Q: What does r2SCAN+rVV10 give for Nb4Te7Se in Cm?
A: The density of states within about 0.4 eV of the Fermi level is 0.685 states/eV per atom.

Q: What does rMS-RPBEl give for Mg4Hf4Cu3AgCd4 in P-43m (remark: doubtful)?
A: The density of states within about 0.4 eV of the Fermi level is 0.382 states/eV per atom.

Q: What does DFT-LDA give for NiIrPt4Al8 in #10?
A: The density of states within about 0.4 eV of the Fermi level is 0.258 states/eV per atom.

Task: estimate the BEEF-vdW result for Y4PbPTe2 in Imma.
Answer: density of states within about 0.4 eV of the Fermi level 0.306 states/eV per atom

Q: What does r²SCAN give for Hf3VO8 in #166?
A: The density of states within about 0.4 eV of the Fermi level is 0.193 states/eV per atom, the spin polarisation near the Fermi level is 99.77 % and the largest spin moment on one atom is 1.132 μB.

Q: What does GGA-PBEsol give for Y6Co4AgAu in I4/mmm?
A: The density of states within about 0.4 eV of the Fermi level is 0.670 states/eV per atom, the spin polarisation near the Fermi level is -3.99 %, the shear modulus (Hill average) is 37.41 GPa, the Young's modulus (Hill average) is 98.69 GPa, the elastic constant C11 is 133.5 GPa and the elastic constant C12 is 68.48 GPa.

Task: estimate the WC result for Ti6NbAl5 in #10 (at 8 GPa).
Answer: density of states within about 0.4 eV of the Fermi level 0.790 states/eV per atom

Q: What does GGA-PBEsol give for Ca8Hg6AlCd in Cmmm?
A: The density of states within about 0.4 eV of the Fermi level is 0.589 states/eV per atom.

Q: What does HSE12s give for Ti10TaNb in #12 (+3.6% biaxial strain in the (001) plane)?
A: The density of states within about 0.4 eV of the Fermi level is 1.164 states/eV per atom.

Q: What does PBEsol+SOC give for PuAl2 in #65?
A: The density of states within about 0.4 eV of the Fermi level is 1.268 states/eV per atom, the largest spin moment on one atom is 4.321 μB and the largest orbital moment on one atom, in size is 2.056 μB.

Q: What does HSE give for TaV2Ni6Zn3 in #65?
A: The density of states within about 0.4 eV of the Fermi level is 0.405 states/eV per atom, the shear modulus (Hill average) is 88.79 GPa, the Young's modulus (Hill average) is 229.5 GPa, the Poisson's ratio (Hill average) is 0.293, the longitudinal speed of sound in a polycrystal is 5.637 km/s and the transverse speed of sound in a polycrystal is 3.053 km/s.

Q: What does r²SCAN give for PdPb in #62 (on the lattice of PdSn)?
A: The density of states within about 0.4 eV of the Fermi level is 0.291 states/eV per atom.

Task: estimate the r2SCAN-L result for NbSe2 in P63/mmc.
Answer: density of states within about 0.4 eV of the Fermi level 0.635 states/eV per atom

Q: What does SOGGA11 give for Pt3ZnSb2 in Cmcm?
A: The density of states within about 0.4 eV of the Fermi level is 0.386 states/eV per atom.

Task: estimate the GGA-PBEsol result for In3Ga3AsSb5 in #25.
Answer: density of states within about 0.4 eV of the Fermi level 0.387 states/eV per atom

Q: What does GGA-PBEsol give for VCoSi in Pnma (+5.4% shear strain between [100] and [010])?
A: The density of states within about 0.4 eV of the Fermi level is 0.756 states/eV per atom, the energy relative to the unstrained cell is 17.40 meV/atom and the shear stress is 8.782 GPa.

Q: What does GGA-PBEsol give for SnSi5 in #164 (on the lattice of GeSi5)?
A: The density of states within about 0.4 eV of the Fermi level is 0.188 states/eV per atom.

Q: What does r²SCAN give for ScPd2Ni in #123 (spins alternating (110) planes)?
A: The density of states within about 0.4 eV of the Fermi level is 0.850 states/eV per atom and the largest spin moment on one atom is 0.001 μB.

Task: estimate the optB86b-vdW+SOC result for Ti2AgAl3 in P63/mmc.
Answer: density of states within about 0.4 eV of the Fermi level 0.826 states/eV per atom, largest spin moment on one atom 0.340 μB and largest orbital moment on one atom, in size 0.004 μB

Q: What does vdW-DF2 give for Ni3O8 in #148?
A: The density of states within about 0.4 eV of the Fermi level is 0.364 states/eV per atom, the spin polarisation near the Fermi level is 50.75 % and the largest spin moment on one atom is 1.065 μB.

Task: estimate the rVV10 result for Ti5Se6Te4 in #164.
Answer: density of states within about 0.4 eV of the Fermi level 0.527 states/eV per atom, shear modulus (Hill average) 19.38 GPa, Young's modulus (Hill average) 49.01 GPa, elastic constant C11 89.28 GPa, elastic constant C12 24.40 GPa and elastic constant C13 18.00 GPa

Task: estimate the r²SCAN result for FeCo2Ni2Pt in #38 (Amm2 order with 50% unlike pairs).
Answer: density of states within about 0.4 eV of the Fermi level 0.746 states/eV per atom, spin polarisation near the Fermi level -61.11 %, largest spin moment on one atom 3.115 μB and energy relative to the Cm order 0.736 meV/atom

Task: estimate the r2SCAN+SOC result for Sc4Hf2TlIn in #123 (-0.75% biaxial strain in the (001) plane).
Answer: density of states within about 0.4 eV of the Fermi level 0.955 states/eV per atom

Q: What does GGA-PBEsol give for Ag12Ga3Au in Fmm2 (remark: doubtful: the average over energy may be far from the value at the Fermi level itself, and can even change the other way)?
A: The density of states within about 0.4 eV of the Fermi level is 0.289 states/eV per atom.

Q: What does GGA-PBEsol give for Ca2Nb2Ni11Pd in #139?
A: The density of states within about 0.4 eV of the Fermi level is 0.854 states/eV per atom.

Q: What does OFR2 give for Nb2Mo3Se10 in #8 (-3.6% biaxial strain in the (001) plane)?
A: The density of states within about 0.4 eV of the Fermi level is 0.304 states/eV per atom.

Q: What does MS-PBEl give for Sc8ZrN6 in #148 (at 4.5 GPa)?
A: The density of states within about 0.4 eV of the Fermi level is 0.330 states/eV per atom.

Task: estimate the r2SCAN+rVV10 result for FePdSe4 in #148.
Answer: density of states within about 0.4 eV of the Fermi level 0.585 states/eV per atom

Task: estimate the GGA-PBEsol result for TaNbCo4 in #187.
Answer: density of states within about 0.4 eV of the Fermi level 1.433 states/eV per atom, spin polarisation near the Fermi level -5.02 %, largest spin moment on one atom 0.385 μB and energy relative to the P63mc order -0.058 meV/atom

Task: estimate the optB88-vdW result for HfCoSi in #62 (+5.4% shear strain between [001] and [100]).
Answer: density of states within about 0.4 eV of the Fermi level 0.685 states/eV per atom

Q: What does r²SCAN give for TaW3Se8 in #187 (+0.8% biaxial strain in the (0001) plane)?
A: The density of states within about 0.4 eV of the Fermi level is 0.201 states/eV per atom.

Q: What does GGA-PBEsol give for PbVO2H in #123?
A: The density of states within about 0.4 eV of the Fermi level is 0.495 states/eV per atom and the largest spin moment on one atom is 0.921 μB.